DFT results

Rh growth on Rh(111) by thermal ALD with dicarbonyl(ethylcyclopentadienyl)rhodium followed by CH3CH2I and then H2, doses: 10 Pa for 2 s then 100 Pa for 10 s then 100 Pa for 10 s, with 5 s purges
functional: a mean-field microkinetic model on rev-vdW-DF2 (worse than guessing on published processes)
remark: this model missed its lab check; the model has no sink for the precursor's carbon, so any that stays limits growth; the precursor may go on decomposing, so the real window may end far lower; the film may be impure; by-products leave only because the model's crowding weakens their binding; the window has gaps
T_low of the atomic layer deposition window, scanned from 50 to 400 °C: 125 °C

thermal ALD of Ru on Ru(0001) from Ru(cymene)(chd), then O2, then NH3, doses: 10 Pa for 2 s then 100 Pa for 10 s then 100 Pa for 10 s, with 5 s purges, chd: 1,3-cyclohexadiene, cymene: p-cymene
functional: a mean-field microkinetic model on rev-vdW-DF2 (worse than guessing on published processes)
remark: this model missed its lab check; the model has no sink for the precursor's carbon, so any that stays limits growth; rests on which adsorbates are assumed to crowd each other; the precursor may go on decomposing, so the real window may end far lower; the film may be impure
T_low of the atomic layer deposition window, scanned from 50 to 400 °C: 300 °C